Calculations on an N vacancy (charge -1; 3.9 Å into the GaN from the interface at the Ga face (0001) of GaN; nearest its centre are Ga at 1.8 Å, Ga at 1.8 Å and Ga at 1.9 Å) in a stack of SiO2 on the polar faces of GaN with PBEsol on HSE06 geometries (remark: atoms' shifts narrowly missed their lab check; one small model of the interface) yield an initial-state N 1s BE shift due to the defect for the atom with the lower of 2 distinct values 3.4 Å from its center of -0.59 eV and an initial-state N 1s core-level shift (CLS) in binding energy due to the defect for a single atom at 3.4 Å from its centre (higher in value of 2 inequivalent sites there) of -0.53 eV.